Simulation summary

Within TPSS, triclinic ordered Si2.5Ge0.5C2 in P1 is found to have a density of states within about 0.4 eV of the Fermi level of 0.110 states/eV per atom.

Within MACE-MPA-0+D3(BJ) (machine-learned potential), rhombohedral BiSbI6 in R3 is found to have a volume of 41 Å³ per atom.